Q: What does HSE06 hybrid DFT give for Ir5InGa4(110) surface (space group P4/mmm, no. 123) (6.3 Å thin film)?
A: The calculated band-gap energy is 0.00 eV.

Q: What does r2SCAN+SOC give for Pd5In2Ge(100) surface (space group Pbam, no. 55) (5.6 Å thin film)?
A: The calculated band-gap energy is 0.00 eV.